ordered InAl0.5Ga0.5O3 (R-3), pressure: 15 GPa | GLLB-SC | hole mass (harmonic mean over directions) 1.745 m_e